Computed values

DD-r2SCAN predicts that a nitrogen self-interstitial in wurtzite gallium nitride (ground-state structure at each charge state q) (remark: not checked against measurements) has a minimum eigenvalue of the elastic dipole tensor P(q = -1), electron chemical potential at the VBM (positive for a defect that expands the host) of 11.3 eV, an intermediate principal value of the elastic dipole tensor (positive = expansive) for charge state -1, Fermi level at the VBM of 12.8 eV and a largest elastic dipole eigenvalue at charge -1, Fermi energy at the valence-band maximum (positive if the lattice expands) of 23.8 eV.
rev-vdW-DF2 on r2SCAN+rVV10 geometries predicts that the reaction Si-N + HF → Si-F + H-N of one molecule with one Si-N bond in hydrogenated amorphous silicon nitride (SiN:H) with 20% H (modelled as Si44N62H26) (at one 1.76 Å bond picked as typical, with the attacked Si bonded to 4 N, and the leaving N to 1 H and 2 Si at angles of 103° and 121° to the bond) (remark: not checked against measurements; the glass is a bond-switching model) has an E(pre-reaction complex) − E(empty glass) − E(free molecule) of -0.03 eV.